crystal  symmetry  case  method  result
BSiPN4  R3, #146  (10-10) in-plane biaxial strain of +4.5%, no out-of-plane cell relaxation  r2SCAN meta-GGA  lowest zone-center optical phonon frequency (negative if imaginary) 260.8 cm-1; average electronic part of the relative permittivity 3.662; zero-frequency electronic refractive index (directional average) 1.913
D022 VPt3  -  +3% biaxial strain parallel to (100)  r2SCAN meta-GGA  lowest zone-center optical phonon frequency (negative if imaginary) 94.18 cm-1